{"formula": "Os", "sg": "P6_3/mmc, no. 194", "xc": "PBEsol+SOC", "density of states within about 0.2 eV of the Fermi level [states/eV per atom]": 0.603, "mean Fermi velocity [10⁵ m/s]": 7.502}
{"formula": "CdI2-type FeI2", "case": "two-dimensional (2D) nanosheet, 2-layer slab", "xc": "rev-vdW-DF2", "density of states within about 0.2 eV of the Fermi level [states/eV per atom]": 1.105, "spin polarisation near the Fermi level [%]": -96.61, "largest spin moment on one atom [μB]": 3.361}
{"formula": "ordered PtGe0.5Si0.5", "case": "(001) slab, ~7 Å thick, indexed on the ordered crystal's axes", "xc": "r2SCAN+rVV10", "density of states within about 0.2 eV of the Fermi level [states/eV per atom]": 0.335}
{"formula": "cubic CoSe2(001) surface", "sg": "Pa-3, no. 205", "case": "8.8 Å thin film", "xc": "DFT-PBEsol", "density of states within about 0.2 eV of the Fermi level [states/eV per atom]": 0.522, "spin polarisation near the Fermi level [%]": -5.41, "largest spin moment on one atom [μB]": 0.746}